Simulation summary

1. Mg2CdZn2Se5 [Imm2]: DFT (r2SCAN) density 4.51 g/cm³, energy above competing phases 14 meV/atom, cohesive energy 3.08 eV/atom
2. ordered HgSe<sub>0.8</sub>S<sub>0.2</sub> [R3m, No. 160]: DFT (r2SCAN) calculated band gap 0.00 eV
3. Ba<sub>2</sub>MgMoO<sub>6</sub> [Fm-3m, No. 225], (210) face: r2SCAN+U surface energy 1.18 J/m2
4. defect chalcopyrite CdGa<sub>2</sub>Te<sub>4</sub>: DFT (r2SCAN) electronic permittivity by r2SCAN 8.99